Simulation summary

Calculations on Y$_\text{Ni}$ (q = 0) in Ni$_2$Co$_7$Y$_3$ in #12 (vs. pure elements, 36 atoms/cell) with r²SCAN yield a formation energy of 1.4 eV.

Calculations on Ni$_\text{Fe}$ in Co$_7$Fe in #225 (1 in every 4 substituted) with GGA-PBEsol yield a lattice constant a of 6.954 Å, a mean distance from the doped site to its 12 nearest neighbours of 2.447 Å and a change in volume per atom of -0.267 %.

Calculations on Co$_\text{Ge}$ (site 1 of 2) in alpha-trigermanium tetranitride (1 in every 12 substituted) with HSE (remark: doubtful) yield a calculated widest gap near the Fermi level of 0.855 eV.

With PET-OMat-S (machine-learned potential), we obtain for Nb$_2$HfCN$_2$ in #107 (remark: without LO-TO splitting) a highest zone-center phonon of 631 cm⁻¹.

Calculations on P$_\text{S}$ (site 2 of 2) in Cd$_5$OS$_4$ in #119 (1 in every 12 substituted) with r²SCAN+D3(BJ) yield a net spin moment of the cell of 1 μB and a largest spin moment on one atom of 0.419 μB.

Calculations on Mo$_\text{Co}$ (q = 0) (site 2 of 2) in AlCo$_6$Mo in #187 (vs. pure elements, 24 atoms/cell) with r²SCAN (remark: doubtful) yield a formation energy of 0.8 eV.

With LDA, we obtain for Li$_\text{i}$ (q = 0) in Al$_6$GaAs$_7$ in #119 (vs. pure elements, 28 atoms/cell) (remark: doubtful: it includes the strain energy of another functional's geometry) a formation energy of 0.2 eV.

Calculations on an atomically thin sheet of Ge$_2$O$_3$ in #148 (N = 2 layers) with LDA yield an ionization energy of 5.9 eV.

Calculations on Sb$_\text{S}$ (site 4 of 4) in Pb$_6$MgS$_7$ in #2 (1 in every 14 substituted) with HSE yield a calculated widest gap near the Fermi level of 0.838 eV and a calculated gap between filled and empty levels of 0.000 eV.

Calculations on TaTi2SnSe8 in P3m1 with r²SCAN+rVV10+SOC (remark: doubtful: it includes the strain energy of another functional's geometry) yield a formation energy of -1.0 eV per atom.

With GGA-PBEsol, we obtain for V$_\text{Ga}$ (q = 0) (site 3 of 3) in Al$_3$Ga$_4$ZnSr$_2$ in #115 (30-atom host supercell) a density of states within about 0.4 eV of the Fermi level of 0.292 states/eV per atom.

With LDA, we obtain for the (10-10) surface of YCu3Ga2 in P63/mmc (3.5 Å film) a work function of 4.1 eV.

Calculations on the (100) surface of Hg3STe2 in Cmc21 (20.0 Å film) with GGA-PBEsol yield a surface energy of 0.2 J/m².

With rev-vdW-DF2, we obtain for AgSrO$_2$ in #123 a density of states within about 0.4 eV of the Fermi level of 0.165 states/eV per atom.

With LDA, we obtain for As$_\text{Sn}$ in Sn$_3$Ti$_5$ in #193 (1 in every 12 substituted) (remark: doubtful: it includes the strain energy of another functional's geometry) a substitution energy of -1.5 eV.

With OFR2, we obtain for a neutral Ag interstitial in Au4Ag in I4/mmm (25-atom cell, Ag-rich) (remark: doubtful: it includes the strain energy of another functional's geometry) a formation energy of 2.8 eV.

With optB88-vdW, we obtain for the AlCuW (0001) surface in #151 (10.6 Å thick film) (remark: doubtful: it includes the strain energy of another functional's geometry) a surface energy of 1.7 J/m².

With r²SCAN, we obtain for V$_\text{Se}$ (q = 0) (site 5 of 5) in Zn$_7$MgSSe$_7$ in #8 (32-atom host supercell) a mean outward shift of the defect site's first shell of neighbours of -0.270 Å and a largest shift of a host atom of 0.708 Å.

Calculations on MnPt2Cu6 in C2/m with HSEsol (remark: not the ground state) yield a calculated band gap of 0.0 eV.

Calculations on Al$_\text{Pt}$ (q = 0) in AlPtTa in #216 (24-atom host supercell) with M08-HX yield a calculated widest gap near the Fermi level of 1.354 eV and a calculated gap between filled and empty levels of 0.000 eV.

With HSE, we obtain for CrGeO4 in I41md a largest spin moment on one atom of 1.862 μB.

With HSE, we obtain for Cs$_\text{K}$ (12-fold site) in Tl$_{13}$Na$_3$K$_8$ in #166 (1 in every 8 substituted) a density of states within about 0.4 eV of the Fermi level of 0.392 states/eV per atom.

With r²SCAN, we obtain for the ZnCo$_3$ (10$\bar{1}$0) surface in #166 (5.1 Å thick film) a density of states within about 0.2 eV of the Fermi level of 0.671 states/eV per atom, a spin polarisation near the Fermi level of -55.41 % and a largest spin moment on one atom of 2.081 μB.

With AM05, we obtain for V$_\text{Al}$ (q = 0) (9-fold site) in Al$_5$NiSc$_3$ in #157 (vs. pure elements, 27 atoms/cell) (remark: doubtful: it includes the strain energy of another functional's geometry) a formation energy of 1.7 eV.

Calculations on Zr$_\text{Sn}$ (q = 0) in Sn$_2$CoZr$_6$ in #189 (vs. pure elements, 27 atoms/cell) with MACE-MPA-0 (machine-learned potential) yield a formation energy of 2.1 eV.

Calculations on Cl substituting for Br (5-fold site) in K2NiBr5 in P4/mmm (1 in 20) with GGA-PBEsol yield a density of states within about 0.4 eV of the Fermi level of 0.234 states/eV per atom and a largest spin moment on one atom of 0.231 μB.

Calculations on a neutral In-on-P antisite (site 4 of 4) in InAl5P4Sb2 in P3m1 (48-atom cell, from the pure elements) with r²SCAN+SOC (remark: doubtful: it includes the strain energy of another functional's geometry) yield a formation energy of 3.2 eV.

Calculations on Si$_\text{Mg}$ (q = 0) in NiMgSi in #129 (48-atom host supercell) with optB86b-vdW yield a density of states within about 0.4 eV of the Fermi level of 0.491 states/eV per atom.

With N12-SX, we obtain for the ordered Mg$_{0.2}$Cd$_{0.8}$S (1 0 0) surface in #119 (8.2 Å thick film) a calculated smallest direct gap of 2.968 eV.

With r²SCAN+SOC, we obtain for the GaAgSc$_2$ (1 1 0) surface in #123 (9.3 Å thick film) a work function of 3.8 eV.

With r²SCAN+rVV10, we obtain for AlMo$_4$GeC$_2$ in #38 a calculated band gap of 0.0 eV.

Calculations on the CoLa$_4$Te$_2$ (1 0 0) surface in #139 (7.3 Å thick film) with r²SCAN+rVV10 (remark: doubtful: it includes the strain energy of another functional's geometry) yield a surface energy of 0.7 J/m².